First-principles data

## (2×1) phase of H-covered Ge(001), reaction GaCH3(g) + H* → GaH(CH3)* (insertion in a surface bond) at a surface Ge atom, slab model with a 2.56 nm² lateral cell
transition-state theory on rev-vdW-DF2//r2SCAN+rVV10 results
remark: not checked against measurements; a lower path may exist
log10 of the rate of crossing the barrier in s⁻¹ (from the gas at 1 Torr, per free site, 300 °C): 1.6
log10 of the rate of crossing the barrier in s⁻¹ (from the gas at 1 Torr, per free site, 400 °C): 1.8
log10 of the rate of crossing the barrier in s⁻¹ (from the gas at 1 Torr, per free site, 500 °C): 1.9
log10 of the rate constant of crossing the barrier in s⁻¹ (from the adsorbed state, 300 °C): 7.3
log10 of the rate constant of crossing the barrier in s⁻¹ (from the adsorbed state, 400 °C): 8.0
log10 of the rate constant of crossing the barrier in s⁻¹ (from the adsorbed state, 500 °C): 8.6

## clean monoclinic ZrO2(001), ordered monolayer of the phosphonic acid C18H39O3P (R-PO(OH)2 → RPO3H* + H*, R = octadecyl, H* on a surface anion), areal density 2.48 nm⁻², 2-molecule supercell
rev-vdW-DF2 results
remark: this kind of calculation missed its lab check; such changes were mostly too negative; the surface may rebuild to a lower form; protons moved, so the layer isn't quite the equation's product; includes a rearrangement of the surface
change in work function on coating (the step in the vacuum level, with no band bending): -1.52 eV

## monoclinic HfO2, (La_Hf + V_O) complex, minimum-energy configuration at every charge state
hybrid DFT (HSE06) results
remark: the supercell may bias an open shell's anisotropy; not checked against measurements
lowest principal value of the elastic dipole (positive if it expands the crystal) (charge 0): 4.6 eV
middle principal value of the elastic dipole (positive if it expands the crystal) (charge 0): 12.6 eV
highest principal value of the elastic dipole (positive if it expands the crystal) (charge 0): 17.4 eV

## Ni2Si (No. 62), Ni_i
r2SCAN + transition-state theory with r2SCAN vibrations results
remark: this method missed its lab check on diffusion in compounds; the path runs obliquely to this direction
log10 of the defect's own diffusion coefficient in cm²/s at 300 °C (along a): -4.8